1. PbSnSeTe(11-20) surface [R3m, no. 160], 6.6 Å slab: PET-MAD-S 1.6 (machine-learned potential) surface energy 0.44 J m⁻²
2. FeCoNi [P2/m, no. 10]: GGA-PBE a 4.359 angstrom, lattice parameter b 2.504 angstrom, lattice constant c 6.141 angstrom, ρ 8.596 g/cm³, average nearest-neighbor distance 2.489 angstrom, lattice angle β of the conventional cell 90.06 degrees
3. Mo3S4Se2, neutral S on the Se site (site 2 of 2) in a sheet, calculated in a cell of 27 atoms: HSE06@PBE (remark: doubtful) ionisation energy 5.78 eV
4. WMo2(0 0 1) surface [Fmmm, no. 69], 13.3 Å slab: GGA-PBE (remark: doubtful: it includes the strain energy of another functional's geometry) surface energy 2.83 J m⁻²
5. CaPbTe2(11-20) surface [R-3m, no. 166], 4.5 Å slab: RPBE ionisation energy 5.00 eV
6. NaInSe2(11-20) surface [R-3m, no. 166], 4.0 Å slab: GGA-PBEsol average nearest-neighbor distance 2.668 angstrom, distance between the top and bottom atomic planes of the slab 2.493 angstrom, shortest interatomic contact 2.596 angstrom
7. HfTi3O8 [Immm]: GGA-PBE (remark: doubtful: the cell and its end members may not have kept one structure) mixing energy relative to TiO2 and HfO2 in the P42/mnm structure 15.23 meV/atom
8. tin monoxide (SnO), neutral vacancy on the Sn sublattice in a sheet, calculated in a cell of 36 atoms: GGA-PBE separation of the outermost nuclei along the surface normal 2.429 angstrom, average outward movement of the atoms coordinating the defect site 0.294 angstrom, max. displacement of host atoms 0.298 angstrom
9. ordered W0.25Mo0.75(0001) surface [R-3m, no. 166], 4.6 Å slab: GGA-PBEsol work function Φ 3.99 eV
10. cesium hexabromoplatinate (Cs2PtBr6), (110) thin film, roughly 8 Å in thickness, outermost Br sites occupied by H: GGA-PBEsol separation of the outermost nuclei along the surface normal 6.313 angstrom, minimum distance d_min from a substitution site to any atom in the rest of the slab 1.545 angstrom
11. NiFe [P-6m2, no. 187], neutral vacancy on the Fe sublattice, calculated in a cell of 36 atoms: GGA-PBEsol average outward movement of the atoms coordinating the defect site -0.027 angstrom, max. displacement of host atoms 0.035 angstrom
12. 2H-gold(10-10) surface, 10.1 Å slab: GGA-PBE average nearest-neighbor distance 2.849 angstrom, distance between the top and bottom atomic planes of the slab 7.593 angstrom, shortest interatomic contact 2.849 angstrom
13. ZnCdSi2Bi4 [I-4]: PBE+D3(BJ) (remark: doubtful: it includes the strain energy of another functional's geometry) mixing energy relative to CdSiBi2 and ZnSiBi2 in the I-42d structure 5.611 meV/atom
14. ScAl2Ga3As6 [P31m, no. 157]: HSE06 calculated largest gap near EF 1.686 eV, calculated energy of the lowest unoccupied state relative to the highest occupied state 1.686 eV
15. YScB2O6 [R-3], neutral Y vacancy, 40-atom cell: GGA-PBE total spin moment ms of the cell 3 Bohr magnetons, largest local magnetic moment (spin contribution) 0.193 Bohr magnetons
16. In2AlN2P [Cm], neutral Al vacancy (next to 1 N), 36-atom cell, from the pure elements: r²SCAN defect formation energy 5.65 eV
17. MgCdGa4O8 [F-43m, no. 216]: SevenNet-l3i5 (machine-learned potential) G_Hill 58.01 GPa, aggregate Young's modulus Y (VRH) 155.2 GPa, highest Γ-point phonon frequency of the simulation cell 699.7 cm^-1, mixing energy relative to MgGa2O4 and CdGa2O4 in the Fd-3m structure 13.60 meV/atom, νH 0.338, longitudinal acoustic velocity (polycrystalline average) 6.481 km s⁻¹
18. ThCr2Si2-type BaRu2As2 [I4/mmm, no. 139], neutral Ba interstitial, 25-atom cell, μi = μi(pure element): LDA (remark: doubtful: it includes the strain energy of another functional's geometry) defect formation energy 2.64 eV
19. TiTaW2Mo4 [R-3m, no. 166], Mn replacing Ti, site fraction 1/4: PET-OMat-S (machine-learned potential) ΔE_sub 0.97 eV
20. CuPt-ordered Ga0.5Al0.5As, Si replacing Ga, site fraction 1/7: GGA-PBEsol ΔE_sub 1.38 eV
21. Ta4V [Fmmm, no. 69]: MACE-MPA-0 (machine-learned potential) (remark: without LO-TO splitting) highest Γ-point phonon frequency 209 cm^-1
22. barium monosilicide (BaSi), (100) thin film, thickness t ≈ 7 Å: r²SCAN+D4 electronic density of states near the Fermi level (within about 0.2 eV) 0.749 states/eV per atom
23. wurtzite gallium nitride: GLLB-SC calculated VBM–CBM gap 3.23 eV [observed: band gap 3.39 eV (wurtzite, 298 K)]
24. reidite (zirconium silicate), (0 0 1) surface, 10.6 Å slab: GGA-PBE electron affinity 3.40 eV
25. PbSiC2 [P-4m2, no. 115], neutral Pb on the Si site, calculated in a cell of 32 atoms: GGA-PBE calculated largest gap near EF 0.953 eV, calculated energy of the lowest unoccupied state relative to the highest occupied state 0.953 eV
26. AlBP2, nanosheet: PBE+D4 mean 2D Young's modulus 84.99 N/m
27. orthorhombic iron diselenide, neutral Se on the Fe site, 24-atom cell, Fe-rich growth conditions: MACE-MPA-0 (machine-learned potential) defect formation energy 3.67 eV
28. tetragonal tungsten disilicide [I4/mmm, no. 139], biaxially strained by +2% in the (001) plane: r²SCAN electronic density of states near the Fermi level (within about 0.4 eV) 0.097 states/eV per atom
29. InGa2As2Sb [Cm, no. 8], with -1% equibiaxial strain parallel to (001) in the ordered crystal's frame: GGA-PBEsol a 7.308 angstrom, lattice parameter b 12.54 angstrom, lattice constant c 4.149 angstrom
30. Ti3NiSi4 [Pmc21, no. 26], Ta replacing Ti (site 3 of 3), doped with 8.33% tantalum: GGA-PBE electronic density of states near the Fermi level (within about 0.4 eV) 0.549 states/eV per atom
31. hexagonal tantalum disilicide(0001) surface, 10.9 Å slab: GGA-PBEsol average nearest-neighbor distance 2.576 angstrom, distance between the top and bottom atomic planes of the slab 8.926 angstrom, shortest interatomic contact 2.523 angstrom
32. GaPb2Sn2 [P2/c, no. 13]: GGA-PBEsol formation enthalpy 0.03 eV/atom